Simulation summary

Li2ErTmS4 in P2/m by r²SCAN => mean Bader basin volume (Li) 3.9 Å³, mean Bader basin volume (Er) 14.4 Å³, mean Bader basin volume (Tm) 14.0 Å³, mean Bader basin volume (S) 30.5 Å³
CsPuSF2 in Cmcm by r²SCAN => mean Bader basin volume (Cs) 35.5 Å³, mean Bader basin volume (Pu) 20.2 Å³, mean Bader basin volume (S) 33.2 Å³, mean Bader basin volume (F) 16.9 Å³
ScMg4Ag5 in P4/mmm by r²SCAN => mean Bader basin volume (Sc) 11.9 Å³, mean Bader basin volume (Mg) 6.4 Å³, mean Bader basin volume (Ag) 29.4 Å³
InOF (indium oxide fluoride) in Fddd, orthorhombic by r²SCAN => mean Bader basin volume (In) 11.6 Å³, mean Bader basin volume (O) 12.7 Å³, mean Bader basin volume (F) 13.5 Å³
Sr7Al10 in R-3m, rhombohedral by r²SCAN => mean Bader basin volume (Sr) 22.7 Å³, mean Bader basin volume (Al) 31.0 Å³
Cs2YbMgAs2 in P-4m2 by r²SCAN+rVV10 => mean Bader basin volume (Cs) 39.4 Å³, mean Bader basin volume (Yb) 18.4 Å³, mean Bader basin volume (Mg) 8.2 Å³, mean Bader basin volume (As) 45.5 Å³
KTl2RhCl6 in P21/c by r²SCAN+rVV10 => mean Bader basin volume (K) 19.9 Å³, mean Bader basin volume (Tl) 31.2 Å³, mean Bader basin volume (Rh) 13.2 Å³, mean Bader basin volume (Cl) 29.3 Å³
CsKMoF6 in P-31c, trigonal by r²SCAN+U => mean Bader basin volume (Cs) 38.1 Å³, mean Bader basin volume (K) 20.1 Å³, mean Bader basin volume (Mo) 10.5 Å³, mean Bader basin volume (F) 17.5 Å³
Cs2CaPd3F12 in R-3m, rhombohedral by r²SCAN => mean Bader basin volume (Cs) 40.5 Å³, mean Bader basin volume (Ca) 12.0 Å³, mean Bader basin volume (Pd) 13.0 Å³, mean Bader basin volume (F) 15.7 Å³
fcc cerium metal by r²SCAN => mean Bader basin volume (Ce) 25.4 Å³
SrPd2S4 in P21/m, monoclinic by r²SCAN => mean Bader basin volume (Sr) 19.5 Å³, mean Bader basin volume (Pd) 18.9 Å³, mean Bader basin volume (S) 22.9 Å³
La6SiAs2Te3 in C2/m, monoclinic by r²SCAN+rVV10 => mean Bader basin volume (La) 24.0 Å³, mean Bader basin volume (Si) 36.9 Å³, mean Bader basin volume (As) 36.2 Å³, mean Bader basin volume (Te) 42.7 Å³
Y2ZrIn in P4/mmm by r²SCAN => mean Bader basin volume (Y) 19.9 Å³, mean Bader basin volume (Zr) 29.5 Å³, mean Bader basin volume (In) 38.1 Å³
Ba5Al2Sn5 in C2/m, monoclinic by r²SCAN => mean Bader basin volume (Ba) 31.2 Å³, mean Bader basin volume (Al) 20.2 Å³, mean Bader basin volume (Sn) 49.1 Å³
La8SiBi3Te4 in R-3m by r²SCAN+rVV10 => mean Bader basin volume (La) 24.8 Å³, mean Bader basin volume (Si) 39.3 Å³, mean Bader basin volume (Bi) 45.4 Å³, mean Bader basin volume (Te) 44.3 Å³
Nb5Ni in Cmmm, orthorhombic by r²SCAN => mean Bader basin volume (Nb) 17.0 Å³, mean Bader basin volume (Ni) 15.9 Å³